Simulation summary

Hf2NiSi2 (P4/mbm), (100) surface, 6.1 Å film; DFT (r2SCAN); mean distance to the nearest neighbour: 2.482 Å; distance between the film's outermost nuclei: 5.212 Å; shortest distance between two atoms: 2.279 Å
KCN (potassium cyanide) (Pmmn), (001) face, 10.5 Å thick film; hybrid DFT (HSE06); mean distance to the nearest neighbour: 1.707 Å; distance between the film's outermost nuclei: 8.787 Å; shortest distance between two atoms: 1.166 Å
PtLaAs, (110) film, ~7 Å thick, indexed on the ordered crystal's axes, outermost La replaced by Eu; DFT (PBEsol); mean distance to the nearest neighbour: 2.633 Å; height between the outermost atoms: 6.177 Å; distance from a replaced site to the nearest atom of the rest of the film: 3.001 Å
NiHfSc, (001) film, ~8 Å thick, indexed on the ordered crystal's axes, outermost Sc replaced by Si; DFT (PBEsol); mean distance to the nearest neighbour: 2.421 Å; height between the outermost atoms: 5.455 Å; distance from a replaced site to the nearest atom of the rest of the film: 2.315 Å